Calculated properties

Task: estimate the DFT-r2SCAN result for an O atom (bonded to 1 In, 1 Ga and 1 Zn; 2.92 Å from the defect) at an O vacancy (charge +2; the missing O was bonded to 2 In, 1 Ga and 1 Zn; nearest metals Zn at 2.2 Å, In at 2.5 Å, In at 2.6 Å, Ga at 3.0 Å and Ga at 3.3 Å) in low-density a-InGaZnO4 (ρ = 5.53 g/cm³) (remark: not checked against measurements; a learned potential made the glass; includes a lasting rearrangement of the glass; without the cell's charged background, about 0.2 eV higher per unit of positive charge; with the core hole its sign may differ).
Answer: initial-state O 1s core-level shift (CLS) from the mean O binding energy in the defect-free film 0.01 eV and change in the atom's initial-state O 1s binding energy on introducing the defect 0.26 eV